Q: What does r2SCAN give for Ca2Ir4GaGe3 [P-4m2] (remark: metallic, and in good metals electrons carry most of the heat)?
A: The bulk over shear modulus is 3.19, the longitudinal sound speed is 4.46 km/s, the transverse sound speed is 2.10 km/s, the mean sound speed is 2.36 km/s, the Debye temperature is 268 K and the minimum lattice thermal conductivity is 0.70 W/(m K).

Task: estimate the r2SCAN+rVV10 shifted to the HSE06 gap result for C6H7ClO3 [Pnma].
Answer: refractive index at 589 nm (along a) 1.87, refractive index at 589 nm (along b) 1.51 and refractive index at 589 nm (along c) 1.94

Q: What does r2SCAN give for Sr2Pt3In5 [Cmc21]?
A: The mean Bader charge (Sr) is 1.36 e, the mean Bader charge (Pt) is -1.45 e and the mean Bader charge (In) is 0.32 e.

Q: What does r2SCAN give for LaNi2Al [Pmmn]?
A: The states at the Fermi level is 0.49 per eV per atom.